We ran r2SCAN+rVV10 on RuLiRb2Cl6 in P-3m1, no. 164 and found that its total magnetic moment per atom is 0.00 μB/atom. When C4H10CuN12 in P21/c, no. 14 is calculated with r2SCAN+rVV10, the effective density of states at the valence band edge at room temperature is 2.8e+20 cm^-3, the separation of the two highest valence bands in the VBM spin channel is 0.00 eV and the energy separation between the spin-up and spin-down valence-band maxima is 0.32 eV. When Y5Te in P4/mmm, no. 123 is calculated with r²SCAN, the Y 4d partial density of states at the Fermi level per eV per Y atom is 0.83, the Te 5s partial density of states at the Fermi level per eV per Te atom is 0.027 and the Te 5p partial density of states at the Fermi level per eV per Te atom is 0.091. We ran r2SCAN + SOC on U3ZnK4N8 in R-3m, no. 166 and found that its valence-band spin splitting is 0.00 meV, its α (VB spin splitting) is 0.00 eV Å, its spin splitting of the conduction band is 0.00 meV and its spin-splitting coefficient αCB is 0.00 eV Å. We ran r²SCAN on Al7PtSr2 in P-4m2, no. 115 and found that its bulk modulus K is 68 GPa. When ZrCaCl6 in C2/m, no. 12 is calculated with r2SCAN+rVV10, the hole effective mass at 8° from [10−1] is 2.2 m_0, the hole effective mass at 7° from [101] is 5.2 m_0 and the mh* along b is 9.1 m_0. When pseudo-hollandite Cr5TlSe8 is calculated with r²SCAN, the bulk modulus K is 53 GPa. When Ti3Nb2Ga in P-3m1 is calculated with r²SCAN, the mean atomic volume is 16.9 Å^3/atom. We ran HSE on V2Ti2Li3O8 in C2/m, no. 12 and found that its calculated min. direct gap is 1.26 eV. We ran r²SCAN on Pt9Nb2Sc in P4/mmm, no. 123 and found that its L* (CIELAB colour) is 81, its color coordinate a* is 0.00, its CIE 1976 b* coordinate is -2 and its C*ab is 2. We ran r2SCAN+rVV10 on C11H9N3O2 in P21, no. 4 and found that its energy above the hull (EAH) is 230 meV/atom, its atomisation energy per atom is 5.19 eV per atom and its mass density is 1.55 g/cm3. When GaCoPt2 in I4/mmm, no. 139 is calculated with r²SCAN, the shear modulus is 81.3 GPa, the Young's modulus is 216 GPa, the Poisson coefficient is 0.33, the mass density is 15.4 g/cm3, the B is 213 GPa and the universal anisotropy is 0.50. We ran r2SCAN+U shifted to the HSE06 gap on Sn2CrSr3O9 in C2/m, no. 12 and found that its calculated excess of the optical onset over the energy gap is 0.55 eV, its threshold energy for direct absorption of 10 per micrometer is 3.73 eV, its direct absorption coefficient at 589 nm is 0.00 per μm and its photovoltaic efficiency limit of a 0.5 μm film from direct optical transitions is 5.5 %. When HgAg2SiTe4 in I-42m, no. 121 is calculated with r2SCAN + SOC, the valence-band spin splitting is 15 meV, the α (VB spin splitting) is 1.7 eV Å, the spin splitting of the conduction band is 8 meV and the spin-splitting coefficient αCB is 1.3 eV Å. When HgAlSe in P-6m2 is calculated with HSE, the calculated min. direct gap is 0.67 eV, the calculated Eg^SOC is 0.19 eV and the calculated lowest direct bandgap including spin-orbit interaction is 0.75 eV. We ran r²SCAN on MnU2C3 in Immm, no. 71 and found that its DOS at EF with SOC is 0.76 per eV per atom.